VNbTi₂O₈ (C2/m, No. 12) by PBEsol => computed E_gap 0.00 eV
TaNbMo2Ni12 (Pmm2), -2.25% biaxial strain in the (001) plane, other dimensions held by LDA => computed E_gap 0.00 eV
Sn3SiC4 (P-43m), +1.6% biaxial strain in the (001) plane, other dimensions held by HSE06@PBE => computed E_gap 2.21 eV
SnGeSi (Cm, No. 8) by PBE => computed E_gap 0.00 eV
Co₂CuTe₄ (Fd3̄m, No. 227) by r2SCAN => computed E_gap 0.00 eV
RuCdPAs (R3m, No. 160) by PBE => computed E_gap 0.00 eV
Cs2AgGaCl6 (P-3m1), +2.4% uniaxial strain along [0001] by HSE06@PBE => computed E_gap 3.95 eV
SnGeS2Se2, sheet, -2% uniaxial strain along a shortest lattice vector by PBEsol (remark: doubtful: the gap is so narrow that the bands may be crossed or inverted) => computed E_gap 0.06 eV
C (carbon), nanosheet, +0.5% in-plane uniaxial strain perpendicular to the shortest lattice vector by WC => computed E_gap 0.00 eV
Li2TaSbO6 (R3), at 3 GPa by vdW-DF-cx => computed E_gap 2.74 eV
PtCu (P4/mmm, No. 123), at 6 GPa by PBE => computed E_gap 0.00 eV
Nb₂O₅ (niobium(V) oxide) (Pmmn, No. 59) by LDA => computed E_gap 1.80 eV; vs experiment: Nb2O5 (amorphous): band gap 3.4 eV
ordered Ge₀.₇₅Si₀.₂₅ (R3m, No. 160) by HSE06@PBE => computed E_gap 0.79 eV
Ti₂N₂ClBr (Pmm2, No. 25), biaxial ε∥ = -1.5%, (001) plane by HSE06 => computed E_gap 1.63 eV
SnZrPb₂O₆ (R3m, No. 160), uniaxial strain ∥ [0001]: -1.5% by HSE06@PBE => computed E_gap 4.43 eV
GeSi2O6 (C2), -2.4% biaxial strain in the (001) plane by PW91 => computed E_gap 4.92 eV
NbV₂TiSi₄ (Pmm2, No. 25) by r2SCAN => computed E_gap 0.00 eV
PbZrO₃ (PZO) (Amm2, No. 38), shear strain of +2.25% between the [001] and [010] directions by HSE06@PBE => computed E_gap 3.60 eV
NaK₅Te₃ (P6̄2m, No. 189) by HSE03 => computed E_gap 1.61 eV
BiNbLi₂O₆ (R3, No. 146), biaxial ε∥ = -1.5%, (0001) plane by HSE06@PBE => computed E_gap 2.99 eV
BiAl₁₀InBa₁₀ (Pmm2, No. 25) by r2SCAN => computed E_gap 0.00 eV
Mo3ReS8 (Pmm2), -1% biaxial strain in the (010) plane by r2SCAN+D3(BJ) => computed E_gap 0.00 eV
AlB₃N₄ (R3m, No. 160), at 4.5 GPa by HSE06+D3(BJ) => computed E_gap 4.20 eV
Sr2AgGaO4 (P4/mmm), +4.5% shear strain between [110] and [001] by r2SCAN => computed E_gap 1.84 eV